{"formula": "BeCd4MgS2Se4", "sg": "Cm", "xc": "PET-OMat-S (machine-learned potential)", "V/N [Å^3/atom]": 25.8}
{"formula": "Ba2ZrPdO6 (barium zirconium palladium oxide)", "sg": "Fm-3m", "xc": "DFT-r2SCAN", "calculated band gap [eV]": 1.42}
{"formula": "β-Sn", "sg": "I41/amd", "case": "+1.6% biaxial strain in the (100) plane", "xc": "optB88-vdW", "remark": "without LO-TO splitting", "highest phonon wavenumber at q = 0 (without LO–TO splitting) [cm⁻¹]": 125, "measured": "unstrained Sn (β-Sn, I41/amd): highest zone-centre phonon 132.5 cm⁻¹ (Γ5 mode, neutron scattering)"}
{"formula": "Ba2N2F", "sg": "C2/c", "xc": "DFT-r2SCAN", "remark": "without LO-TO splitting", "highest phonon wavenumber at q = 0 (without LO–TO splitting) [cm⁻¹]": 1315}
{"formula": "ordered Cd0.2Zn0.8O", "sg": "R3m", "case": "+3% biaxial strain in the (0001) plane", "xc": "MACE-MPA-0 (machine-learned potential)", "remark": "without LO-TO splitting", "highest phonon wavenumber at q = 0 (without LO–TO splitting) [cm⁻¹]": 519}
{"formula": "GeO8SrV2", "sg": "P-3", "xc": "DFT-HSE06", "calculated band gap [eV]": 4.81}
{"formula": "ordered Mg0.5Cd0.5SnPAs", "sg": "P1", "case": "-1.5% uniaxial strain along [100]", "xc": "DFT-PBEsol", "softest optical mode frequency at q = 0 (negative if unstable) [cm⁻¹]": 54.07}
{"formula": "intermetallic RhCu3", "sg": "Pmmm", "case": "on the lattice of AuCu3", "xc": "PBEsol+SOC", "near-Fermi-level density of states (DOS, window half-width ≈ 0.2 eV) [states/eV per atom]": 0.992, "maximum local spin moment [μ_B]": 0.044}
{"formula": "Ti2Pb", "sg": "P63/mmc", "xc": "DFT-PBEsol", "softest optical mode frequency at q = 0 (negative if unstable) [cm⁻¹]": 30.35}
{"formula": "TiRhP (titanium rhodium phosphide)", "sg": "P-62m", "xc": "DFT-r2SCAN", "remark": "doubtful", "basal-plane ρ_e-ph at 300 K [micro-ohm cm]": 181.5, "ρ_ph(300 K) along c [micro-ohm cm]": 115.5, "electron-phonon mass enhancement parameter λ": 0.500, "conduction-electron mean free path at 300 K [nm]": 2.481}
{"formula": "Ba2HgO3 (barium mercury oxide)", "sg": "R-3m", "xc": "DFT-PBEsol", "elastic constant C13 [GPa]": 50.19, "elastic constant C33 [GPa]": 134.7, "elastic constant C44 [GPa]": 5.81, "isotropic Poisson ratio (VRH)": 0.404, "longitudinal sound speed in the polycrystalline material [km s⁻¹]": 3.502, "polycrystalline transverse sound velocity [km s⁻¹]": 1.409}
{"formula": "CdRhNiIn", "sg": "F-43m", "xc": "MACE-MPA-0 (machine-learned potential)", "B_0 [GPa]": 127}
{"formula": "P4SiTl2Zn", "sg": "I-42m", "xc": "WC", "Debye characteristic temperature from elastic data [K]": 286.2}
{"formula": "PS2Se2Tl", "sg": "P1", "xc": "r2SCAN+SOC", "remark": "doubtful", "electron effective mass [m₀]": 0.44}
{"formula": "Sn2TaNbO7 (tin tantalum niobium oxide)", "sg": "Cm", "case": "+2% uniaxial strain along [001]", "xc": "PET-MAD-S 1.6 (machine-learned potential)", "V/N [Å^3/atom]": 14.3}
{"formula": "ordered In0.75Al0.25As0.5Sb0.5", "sg": "P3m1", "xc": "GAM", "V/N [Å^3/atom]": 32.8}
{"formula": "NbAl3 (niobium trialuminide)", "sg": "P63/mmc", "xc": "DFT-PBEsol", "near-Fermi-level density of states (DOS, window half-width ≈ 0.2 eV) [states/eV per atom]": 0.528}
{"formula": "ordered GeS0.75Se0.25", "sg": "I4/mmm", "xc": "DFT-r2SCAN", "D_calc [g/cm^3]": 4.763, "mean distance to the closest neighbouring atom [angstrom]": 2.701, "unit cell dimension a [angstrom]": 5.458, "c lattice constant [angstrom]": 10.90, "average of the 6 shortest interatomic distances from the Ge site [angstrom]": 2.728}
{"formula": "Al2AsIn4Sb5", "sg": "P3m1", "case": "+2% biaxial strain in the (0001) plane", "xc": "PET-OMat-S (machine-learned potential)", "softest optical mode frequency at q = 0 (negative if unstable) [cm⁻¹]": 23.91}
{"formula": "intermetallic TiHfNiAu", "sg": "P4mm", "xc": "SevenNet-l3i5 (machine-learned potential)", "shear modulus (VRH average) [GPa]": 40.24, "Hill-averaged Young's modulus [GPa]": 109.9, "elastic constant C11 [GPa]": 183.9, "elastic constant C12 [GPa]": 128.8, "elastic constant C13 [GPa]": 103.8, "elastic constant C33 [GPa]": 184.8}
{"formula": "intermetallic IrCu", "sg": "P4mm", "xc": "vdW-DF", "formation energy [eV/atom]": 0.11}
{"formula": "Ca2LaNbO6 (calcium lanthanum niobium oxide)", "sg": "I4/m", "xc": "DFT-PBEsol", "softest optical mode frequency at q = 0 (negative if unstable) [cm⁻¹]": -200.6}
{"formula": "Al2BP3", "sg": "Imm2", "case": "+1.5% biaxial strain in the (001) plane", "xc": "MACE-MPA-0 (machine-learned potential)", "V/N [Å^3/atom]": 17.9}
{"formula": "O11Sc2Si4", "sg": "P-1", "case": "on the lattice of Al2Si4O11", "xc": "r2SCAN+rVV10", "calculated band gap [eV]": 4.67}
{"formula": "ordered Ba0.5Ca0.5SnO3", "sg": "Imm2", "xc": "r2SCAN+D3(BJ)", "remark": "without LO-TO splitting", "highest phonon wavenumber at q = 0 (without LO–TO splitting) [cm⁻¹]": 755}
{"formula": "ordered Sn0.5Ge2.5Pb", "sg": "Cmm2", "xc": "DFT-HSE06", "near-Fermi-level density of states (DOS, window half-width ≈ 0.2 eV) [states/eV per atom]": 0.066}
{"formula": "CaF2-type chromium dioxide", "xc": "GAM", "total magnetic moment per atom [μB per atom]": 0.67, "measured": "CrO2 (P42/mnm): saturation moment per atom 0.667 μB (0 K)"}
{"formula": "CaHgO2 (calcium mercury oxide)", "sg": "R-3m", "case": "+1.5% uniaxial strain along [11-20]", "xc": "DFT-HSE06", "calculated band gap [eV]": 3.87}
{"formula": "W2GaC (tungsten gallium carbide)", "sg": "P63/mmc", "case": "at 3 GPa", "xc": "DFT-r2SCAN", "softest optical mode frequency at q = 0 (negative if unstable) [cm⁻¹]": 61.51}
{"formula": "Pt2RhAuZn2", "sg": "I4/mmm", "xc": "HISS", "remark": "doubtful: it relaxed to a cell whose proportions differ from the given one's by over 8%", "V/N [Å^3/atom]": 14.6}
{"formula": "intermetallic VRh", "sg": "Cmmm", "case": "-0.8% uniaxial strain along [001]", "xc": "SevenNet-l3i5 (machine-learned potential)", "E_strain [meV/atom]": 0.448, "axial stress under uniaxial loading (tensile positive) [GPa]": -1.272}
{"formula": "ordered Mg0.4Cd0.6Se0.2Te0.8", "sg": "R3m", "case": "+1.6% biaxial strain in the (10-10) plane", "xc": "PET-MAD-S 1.6 (machine-learned potential)", "remark": "without LO-TO splitting", "highest phonon wavenumber at q = 0 (without LO–TO splitting) [cm⁻¹]": 298}